* diamond cubic Si (Fd-3m, #227), substitutional palladium (PdSi), in the q = 0 charge state: r²SCAN (remark: such values missed their lab check; the ground state's spin is unsure; one k-point can split like atoms by about 0.3 eV; the frozen core may make Si's shifts 10 to 20% too large) initial-state Si 2p binding-energy shift from the perfect crystal (mean over 2 atoms 4.0 Å from the defect's centre, the highest in value of 3 sorts there) -0.01 eV
* α-quartz SiO2, complex of substitutional fluorine on the oxygen site and hydrogen in an interstitial position (F(O)–H(i)), in the q = 0 charge state: r²SCAN (remark: such values missed their lab check; the frozen core may make Si's shifts 10 to 20% too large) initial-state Si 2p binding-energy shift from the perfect crystal (one atom 4.9 Å from the defect's centre) -0.15 eV
* 4H-SiC, complex of substitutional phosphorus on the carbon site and nitrogen in an interstitial position (P(C)–N(i)), 4H phase, q = 0, C lattice site with 4 C–Si distances of 1.88–1.90 Å: r²SCAN (remark: such values missed their lab check; the frozen core may make Si's shifts 10 to 20% too large) initial-state Si 2p binding-energy shift from the perfect crystal (one atom 1.6 Å from the defect's centre) 0.14 eV, initial-state Si 2p binding-energy shift from the perfect crystal (one atom 1.9 Å from the defect's centre) -0.36 eV, initial-state Si 2p binding-energy shift from the perfect crystal (one atom 2.5 Å from the defect's centre) -0.10 eV, initial-state Si 2p binding-energy shift from the perfect crystal (one atom 2.6 Å from the defect's centre) -0.60 eV, initial-state Si 2p binding-energy shift from the perfect crystal (one atom 3.1 Å from the defect's centre) 0.13 eV, initial-state Si 2p binding-energy shift from the perfect crystal (one atom 3.3 Å from the defect's centre) 0.09 eV
* β-Si3N4 (P63/m), Ga on Si's site, charge -1: r²SCAN (remark: such values missed their lab check; the frozen core may make Si's shifts 10 to 20% too large) initial-state Si 2p binding-energy shift from the perfect crystal (mean over 2 atoms 2.9 Å from the defect's centre) -0.77 eV, initial-state Si 2p binding-energy shift from the perfect crystal (mean over 2 atoms 3.0 Å from the defect's centre) -0.74 eV, initial-state Si 2p binding-energy shift from the perfect crystal (mean over 4 atoms 3.1 Å from the defect's centre) -0.74 eV
* sinoite (Si2N2O), complex of substitutional boron on the silicon site and substitutional fluorine on the oxygen site (BSi–FO), in the q = 0 charge state: r²SCAN (remark: such values missed their lab check; the frozen core may make Si's shifts 10 to 20% too large) initial-state Si 2p binding-energy shift from the perfect crystal (one atom 2.7 Å from the defect's centre) 0.17 eV, initial-state Si 2p binding-energy shift from the perfect crystal (one atom 2.9 Å from the defect's centre) -0.01 eV, initial-state Si 2p binding-energy shift from the perfect crystal (mean over 2 atoms 3.1 Å from the defect's centre) -0.04 eV, initial-state Si 2p binding-energy shift from the perfect crystal (one atom 3.2 Å from the defect's centre) -0.01 eV, initial-state Si 2p binding-energy shift from the perfect crystal (one atom 3.3 Å from the defect's centre) -0.12 eV, initial-state Si 2p binding-energy shift from the perfect crystal (one atom 3.4 Å from the defect's centre) -0.12 eV